Simulation summary

crystal & space group & case & functional & quadrupole splitting (Au) [mm/s] & field gradient Vzz (Au) [×10²¹ V/m²] & field gradient's asymmetry (Au) \\
\hline
TaRh2Au & Pmmn & 197Au Mössbauer spectrum & DFT-r2SCAN & 0.64 & 5.50 & 0.81 \\